Calculated properties

the reaction Co(CH3N(CH3)CH2CHN(CH3)CH3)Cl2* → CoCl2* + CH3N(CH3)CH2CHN(CH3)CH3* on Co(0001)
functional: RPBE//rev-vdW-DF2
remark: this method puts whole depositions too far uphill
reaction energy with each species adsorbed separately: -0.75 eV

Zr diffusion along the Ir(111)/O-terminated α-quartz SiO<sub>2</sub>(0001) coincidence interface, 13:4 supercell match, relative rotation 13.9°, with the strain (-0.4% and -0.4%) applied to SiO<sub>2</sub>
functional: DFT-PBEsol
remark: the same calculation in r2SCAN missed its lab check; an idealized interface; metastable, as the host can rebuild around the defect; the defect probably lies lower away from the interface; may depend on the cell's width
activation energy for diffusion along [-101] (including any defect formation energy): 2.27 eV
activation energy for diffusion along [1-21] (including any defect formation energy): 2.27 eV
activation energy difference relative to bulk diffusion, along the easiest direction: -2.19 eV
Q<sub>gb</sub>,min − Q<sub>bulk</sub> + E<sub>seg</sub>: -5.73 eV

single hydrogen atom at an oxygen vacancy site in amorphous In-Ga-Sn oxide, cation ratio In:Ga:Sn = 1:1:1, charge state -1, H bonded to Sn (1.71 Å) and In (1.97 Å), closest O 2.34 Å away from H
functional: DFT-r2SCAN
remark: a learned potential made the glass; this method's wavenumbers just missed their lab check
ω<sub>max</sub> of H (harmonic): 1967 cm⁻¹
Bader net charge on hydrogen: -0.39 e

CH<sub>3</sub>CH<sub>2</sub>I(ads) → CH<sub>2</sub>CH<sub>2</sub>I(ads) + H(ads) on Ru(0001) with 1.3 nm⁻² of preadsorbed 2,4-dimethylpentadienyl, 1.59 nm² cell, dmpd: 2,4-dimethylpentadienyl
functional: harmonic transition-state theory on r2SCAN+rVV10//rev-vdW-DF2
remark: the same calculation in rev-vdW-DF2 missed its lab check on clean surfaces' barriers; the saddle is mainly another motion than the bond's breaking; may be too fast, as any rise to the separated fragments isn't counted; a reactant or product has no intact minimum; further bonds break past the saddle
log10(k<sub>f</sub>/s⁻¹) at 200 °C: 11.7
log10(k<sub>f</sub>/s⁻¹) at 300 °C: 11.9
log10(k<sub>f</sub>/s⁻¹) at 400 °C: 12.1

gas-phase dissociative ionization e⁻ + SbCl3(SMe2) → SbCl3 + Me2S⁺ + 2 e⁻
functional: CCSD(T)//ωB97X-D3(BJ)
remark: not checked against measurements
thermochemical onset at 0 K: 9.02 eV

wurtzite InN [P63mc], Be on In's site
functional: DD-RSH-CAM
remark: this charge state isn't settled
nearest-neighbor Be-N distance (charge state +2): 1.64 angstrom
displacement of Be from the lattice site in charge state +2: 0.78 angstrom

In replacing As near the interface of HfO<sub>2</sub> on In-terminated InAs(001), 5.0 Å into the InAs from interface 2, the lower cation-terminated (001) face of InAs against HfO2, at a site bonded to 4 In
functional: DFT-HSE06
remark: one site in one model
net spin magnetic moment in charge state -2: 0.00 μB
distance from the In atom to its nearest bonded neighbour, In, charge state -2: 2.668 angstrom
net atomic charge on the In atom from IAO population analysis, charge state -2: -0.39 e

Si3H8 adsorbed on Si-terminated C54-TiSi2(111) precovered with 15.4 F per nm², 1.36 nm² cell
functional: optB88-vdW//rev-vdW-DF2
remark: the same calculation in rev-vdW-DF2 missed its lab check on clean surfaces; the surface itself rearranges; the layer rearranges into a lower form than its reference; an adsorbed state may be short-lived; it may split as it lands; the layer has a lower arrangement that the search missed; may include a further rebuilding of the surface; it binds differently on the clean surface
ΔΔE_ads vs. clean surface (positive = weaker binding): 0.24 eV

a-Ta<sub>2</sub>O<sub>5</sub> functionalized with OH at 4.7 groups/nm², surface O atom (bonded to Ta; accepting an H bond from N; 0.4 Å below the adsorbate-free surface's top heavy atom) beside the adsorbed product of the step O-Zr(NMe2)3* + H2O → O-Zr(NMe2)2(OH)* + HNMe2 (earlier: Zr(NMe2)4 binds at O-H and loses NMe2 as HNMe2), surface coverage 0.79 nm⁻²
functional: r2SCAN ΔSCF on r2SCAN+rVV10 geometries
remark: its lab check passed, but had no case like this; one small patch, and a learned potential made the glass; the surface is metastable, as it has a lower form; one NMe2 had taken a further hydrogen beforehand, which the equation doesn't show; the product may have lower forms
E<sub>B</sub>(O 1s) (adsorbate-free surface E<sub>vac</sub> = 0, calibrated to one experimental line): 534.37 eV
E<sub>B</sub>(O 1s) − E<sub>B</sub>(substrate O 1s): -0.87 eV
O 1s initial-state shift vs. the substrate line: -0.89 eV
final-state component of the O 1s CLS (referenced to the substrate line): 0.02 eV

Hf<sub>0.25</sub>Zr<sub>0.75</sub>O<sub>2</sub> (polar orthorhombic Pca2₁) doped with Ca on 6.25% of the cation sublattice and charge-balanced by vacancies on 3.12% of O sites, zero stress, one Zr<sub>23</sub>Hf<sub>7</sub>Ca<sub>2</sub>O<sub>62</sub> SQS supercell, coherent switching path through the t-phase
functional: r2SCAN+rVV10
remark: not checked against measurements; the tetragonal structure is distorted; the reversed state isn't stable
energy barrier to the tetragonal phase: 26.3 meV per formula unit

single Zn atom adsorbed on TiN(111) with a complete O overlayer at the bulk-continuation N sites
functional: rev-vdW-DF2
remark: the same calculation in r2SCAN+rVV10 missed its lab check on metal adatoms; an idealized termination
adsorption energy relative to the free atom (negative = bound): -0.146 eV

HfZrO<sub>4</sub> [Pc], Al–F defect pair (Al<sub>Zr</sub>–F<sub>O</sub>), polar orthorhombic phase, Hf and Zr in alternate (001) planes, charge -1, spin 1/2, on the O site with 1 Hf and 2 Zr at a mean 2.11 Å, about C1 symmetry, nucleus: Hf with 7 O at 2.05 to 2.28 Å, 3.29 Å from the atom with the most spin
functional: r2SCAN on HSE06 geometries
spin density integrated over the atom's Voronoi cell: 0.113 electrons

Si dangling bond with three Si back-bonds in the near-interface region of Si(001) covered by HfSiO<sub>4</sub>, 0.5 Å into the Si from interface 2, the lower (001) face of Si against HfSiO4, total charge 0, reaction: Si-H + H′2 → Si-H′ + HH′
functional: DFT-HSE06
remark: one path at one site in one model; this method missed its lab check
IS energy vs. isolated neutral passivated site + H<sub>2</sub>(g): 0.24 eV
energy of the activated complex (ref. charge-neutral passivated site alone and free H<sub>2</sub>): 2.68 eV
FS energy vs. lone neutral passivated center and H<sub>2</sub>(g): 0.20 eV

gas-phase abstraction Ru(acac)3 + OH → Ru(CH3C(O)CHC(CH2)O)(acac)2 + H2O, acac: acetylacetonate
functional: PW6B95-D3(BJ)//ωB97X-D3(BJ)
remark: the same calculation in ωB97M-V missed its lab check on transition metals' reaction enthalpies
heat of reaction ΔH at 298 K: -107.3 kJ mol⁻¹

Hf(MeCp) adsorbed on Hf/N-terminated HfN(100)
functional: rev-vdW-DF2
net Bader charge of the adsorbate: 0.22 e
ΔWF on adsorption, 1.03 nm² per adsorbate: 0.54 eV
maximum harmonic vibrational wavenumber of the adsorbate: 3150 cm⁻¹

rutile cell of 16 TiO<sub>2</sub> formula units with substitution of 1 Sc for Ti and 1 Cl for O, lowest in energy of the arrangements tried, relaxed to σ<sub>ij</sub> = 0, Cm space group
functional: r2SCAN+rVV10
remark: not checked against measurements; the rutile cell can't hold a distortion that may lower it
effective number of nearest neighbors around Sc: 5.9
maximum Sc displacement from the ideal position: 0.11 angstrom
maximum O displacement from the ideal position: 0.18 angstrom
maximum Cl displacement from the ideal position: 0.08 angstrom

clean (001) surface of monoclinic HfO<sub>2</sub>, ordered monolayer of the alcohol C10H5F17O (R-OH → RO* + H*, R = 1H,1H,2H,2H-perfluorodecyl, H* on a surface anion), packing density 2.53 molecules/nm², 2 per supercell
functional: rev-vdW-DF2
remark: this kind of calculation missed its lab check; such tilts were far too large
avg. tail tilt vs. surface normal: 49 °

bare NiAl(110), ordered monolayer of the alcohol C18H38O (R-OH → RO* + ½ H2, R = octadecyl), 4.33 molecules per nm², 1 per cell
functional: optB88-vdW on rev-vdW-DF2 geometries
remark: not checked against measurements
average reaction energy per adsorbate (uncoated surface and gas as reference, negative = favourable): -3.14 eV

(110) surface of molybdenum with a 2×1 superstructure of oxygen in threefold hollows at half-monolayer coverage, C atom (bonded to 3 H and C; C-C 1.53 Å; one of 3 alike) of intact adsorbed Hf(NEtMe)4, surface coverage 0.55 nm⁻²
functional: PBEsol ΔSCF on r2SCAN+rVV10 geometries
remark: its lab check passed, but had no case like this; at best metastable, as a reacted form is lower
BE(C 1s) relative to the Fermi edge with single-line experimental calibration: 284.59 eV

scission of the silicon–oxygen bond of Si(OH)<sub>3</sub>-OB(OH)<sub>2</sub>, a cluster model of borosilicate glass, by OH⁻ accompanied by N(CH<sub>3</sub>)<sub>4</sub>⁺ in water, associative route in 1 M pre-associated etchant with 3 extra explicit solvent waters
functional: ωB97M-V/SMD//B3LYP-D4
remark: this method missed its lab check
electronic part (gas phase) of the Gibbs activation barrier at 25 °C: 7.8 kJ mol⁻¹
continuum solvation contribution to the Gibbs energy of activation at 25 °C: 48.6 kJ mol⁻¹
ZPE correction to the activation free energy at 25 °C: -7.5 kJ mol⁻¹
ΔH<sub>therm</sub> contribution to ΔG‡(25 °C): -4.0 kJ mol⁻¹
ΔG‡ − ΔH‡ at 25 °C (entropic term, −TΔS‡): 10.7 kJ mol⁻¹

amorphous mixed oxide of indium, gallium and zinc in the atomic proportions 1:3:2, Zn atom (bonded to 4 O; 3.07 Å from the defect) at an O vacancy (charge +2; the missing O was bonded to 1 In, 2 Ga and 1 Zn; nearest metals In at 2.1 Å, Zn at 2.3 Å, Ga at 2.4 Å, Ga at 2.4 Å and In at 2.8 Å)
functional: HSE06 on r2SCAN geometries
remark: such values missed their lab check; a learned potential made the glass
⁶⁷Zn NMR quadrupolar coupling parameter C_Q: 19.3 MHz

Ti<sub>2</sub>AlN [P6<sub>3</sub>/mmc], Mn+1AXn (MAX) phase, pulled along [0001], remaining stress components fully relaxed
functional: RPBE
remark: the same calculation in r2SCAN missed its lab check
theoretical tensile strength, taken at the first true-stress peak: 26.8 GPa

intermediate species in the vapor-phase ligand exchange of MoH(O)<sub>2</sub>Br with AlH<sub>3</sub> producing MoH<sub>2</sub>(O)<sub>2</sub> and AlH<sub>2</sub>Br, on the singlet surface, with no reacting bonds present except the existing Mo–Br and the new Mo–H
functional: PBE0-D3(BJ)//ωB97X-D3(BJ)
remark: not checked against measurements
ΔH_298 with respect to the isolated reactants: -175.5 kJ mol⁻¹

clean Au(111), ordered monolayer of the phosphonic acid C10H6F17O3P (R-PO(OH)2 → RPO3* + H2, R = 1H,1H,2H,2H-perfluorodecyl), packing density 2.75 molecules/nm², 1 per supercell
functional: BEEF-vdW on rev-vdW-DF2 geometries
remark: not checked against measurements; without the herringbone reconstruction
average reaction energy per adsorbate (uncoated surface and gas as reference, negative = favourable): 0.77 eV
work function Φ of the uncoated substrate: 5.37 eV

near-interface As vacancy at Al<sub>2</sub>O<sub>3</sub> on As-terminated In<sub>0.5</sub>Ga<sub>0.5</sub>As(001), 1.1 Å into the In0.5Ga0.5As from interface 1, the upper As-terminated (001) face of In0.5Ga0.5As against Al2O3, at a site bonded to 1 Al + 1 Ga + 1 In
functional: TASK
remark: one site in one model; not converged with the cell's size; the same calculation in HSE06 missed its lab check
effective correlation energy U_eff at charge state +2: -0.85 eV

H<sub>2</sub>O<sub>2</sub> on MeCp-covered Rh(111) (MeCp coverage 1.9 nm⁻²), supercell area of 1.57 nm²
functional: optB88-vdW//rev-vdW-DF2
remark: the same calculation in rev-vdW-DF2 missed its lab check on clean surfaces
ΔE<sub>ads</sub> (negative for stable adsorption): -0.77 eV

Ge-I, Ga–N defect pair (Ga<sub>Ge</sub>–N<sub>Ge</sub>), charge-state-specific ground-state geometry
functional: DD-r2SCAN
relaxation volume ΔV<sub>rel</sub> of the -1 charge state, Fermi energy at the valence band edge: -21.8 Å³
V<sub>rel</sub> (q = -1, E<sub>F</sub> = CBM): -29.6 Å³
biaxial strain coefficient of the formation energy ((001) plane, tensile strain positive) in charge state -1, Fermi energy at the valence-band maximum: 131 meV/%
strain sensitivity of the defect formation energy under [110] uniaxial tensile stress, signed minimum over orientations (q = -1, Fermi level at VBM): 55 meV/%
max. dE_f/dε over orientations (uniaxial stress ∥ [110], tensile ε > 0, q = -1, E<sub>F</sub> = E<sub>VBM</sub>): 73 meV/%

bare rutile SnO2(110), ordered monolayer of the phosphonic acid C8H19O3P (R-PO(OH)2 → RPO3H* + H*, R = octyl, H* on a surface anion)
functional: r2SCAN+rVV10 on rev-vdW-DF2 geometries
remark: not checked against measurements; sensitive to the slab's thickness; a small difference, which magnifies errors; at one density or more, a proton has passed between the heads, so the equation gives their average form; at one density or more, protons moved, so the layer isn't quite the equation's product
incremental reaction energy per added molecule (2.33 → 3.11 nm⁻², negative if exothermic): -2.7 eV

O vacancy near the interface of SiO<sub>2</sub> on Si<sub>0.75</sub>Ge<sub>0.25</sub>(001) at the in-plane lattice constant of Si, 2.0 Å into the amorphous SiO2 from interface 1, total charge 0, reaction: Si-Si + NH3 → Si-NH2 + H-Si
functional: DFT-r2SCAN
remark: one path at one site in one model; an end point may not be fully relaxed; may include a change elsewhere in the stack; more than one step, with one saddle converged; the path dips below its end; only H's modes are counted, with one too many at the saddle; not checked against measurements
ZPE correction to E<sub>a</sub>,fwd with ordinary hydrogen (protium): -0.066 eV
zero-point energy correction to the forward activation energy, with deuterium: -0.046 eV
ΔZPE of the reverse barrier with hydrogen: 0.033 eV
ΔZPE of the reverse barrier with deuterium: 0.023 eV
ZPE correction to the reaction energy (H): -0.098 eV
ZPE correction to ΔE<sub>rxn</sub> with D in place of H: -0.070 eV

alpha-GaN, Ga-site Au (Au<sub>Ga</sub>), charge 0, spin 1, about Cs symmetry, nucleus: Ga with 4 N at 1.93 to 1.95 Å, 3.34 Å from the atom with the most spin
functional: DFT-HSE06
remark: the ground state is unsure; the isotropic part lacks core polarization
⁶⁹Ga principal hyperfine coupling constant (smallest in magnitude): -20.7 MHz
gallium-69 hyperfine parameter along the principal axis of second-strongest coupling: -22.6 MHz
⁶⁹Ga principal hyperfine coupling constant (largest in magnitude): -24.0 MHz

amorphous In2O3, H atom (neighbours In at 1.90 Å (which has 5 O), In at 1.92 Å (5 O), In at 2.37 Å (5 O); nearest O at 2.60 and 2.72 Å) at an O vacancy holding one H (charge +1; as H on metal; the missing O was bonded to 4 In; nearest metals In at 2.0 Å, In at 2.1 Å, In at 2.2 Å, In at 2.9 Å and In at 3.5 Å)
functional: DFT-r2SCAN
remark: such values missed their lab check, which had only other elements; a learned potential made the glass
C_Q (e²qQ/h) of ²H: 0.059 MHz
electric field gradient asymmetry parameter: 0.37

transition state of the gas-phase silylation Cu(acac)2 + SiHCl3 → Cu(SiCl3)(acac) + Hacac, doublet path; Hacac: acetylacetone (enol), acac: acetylacetonate
functional: ωB97X-D3(BJ)
interatomic distance R(Cu-O) of the cleaving bond: 1.93 angstrom
bond order (Mayer) of the Cu–O bond undergoing cleavage: 0.63
interatomic distance R(H-Si) of the cleaving bond: 1.76 angstrom
bond order (Mayer) of the H–Si bond undergoing cleavage: 0.42
distance between the Cu and Si atoms of the bond being made: 2.53 angstrom
Cu–Si Mayer bond order (forming bond): 0.47